Crystal & Space group & System & Theory & Result \\
\hline
InPd2SrSi & P4/nmm, No. 129 & neutral Pd on the In site, 30-site supercell, all Δμ = 0 relative to the elemental phases & DFT (r2SCAN) & defect formation enthalpy ΔHf 0.16 eV \\
WTaN2 & P3m1, No. 156 & - & MACE-MPA-0 (machine-learned potential) & ΔEf -0.48 eV/atom \\
CrKSeTe & R3m, No. 160 & (11-20) face, 7.9 Å thick film & hybrid DFT (HSE06) & net magnetic moment μ 0.75 μ_B/atom \\
Sc5O2 & P-1, No. 2 & neutral Sc vacancy (site 3 of 3), supercell size: 28 atoms & HISS & DOS within ~0.4 eV of EF 0.582 states/eV per atom \\
B4P2AsSb & R3m & neutral Sb vacancy, 72-atom cell, from the pure elements & MACE-MPA-0 (machine-learned potential) & defect formation enthalpy ΔHf 0.20 eV \\
Hf3S2Te4 & P3m1 & I substituting for Te (site 1 of 4), 1 in 16 & BEEF-vdW & substitution energy E_sub -0.24 eV \\
LaIr2GeSi & I4mm & (100) surface, 8.3 Å film & DFT (r2SCAN) & mean nearest-neighbour (NN) spacing 2.503 angstrom; distance between the top and bottom atomic planes of the slab 6.809 angstrom; min. internuclear distance 2.285 angstrom \\
AlCo2Ge2 & - & (0001)-oriented film, ~9 Å thick, indexed on the ordered crystal's axes, outermost Ge replaced by Ga & DFT-PBEsol & DOS within ~0.2 eV of EF 0.739 states/eV per atom \\
ZnAuPdMg & - & (110)-oriented film, thickness of about 13 Å, with substitution of the outermost Au by Ag & hybrid DFT (HSE06) & DOS within ~0.2 eV of EF 0.330 states/eV per atom \\
AlGaCu2O4 & Pmma, No. 51 & neutral O vacancy (next to 1 Al, 1 Cu and 2 Ga), 32-site supercell, all Δμ = 0 relative to the elemental phases & MACE-MPA-0 (machine-learned potential) & defect formation enthalpy ΔHf 4.95 eV \\
HfTi3Pd2 & P4mm & (110) surface, 8.8 Å film & TM & DOS within ~0.2 eV of EF 1.214 states/eV per atom \\
MoV8Hf3 & Cm, No. 8 & - & hybrid DFT (HSE06) & DOS within ~0.4 eV of EF 1.277 states/eV per atom \\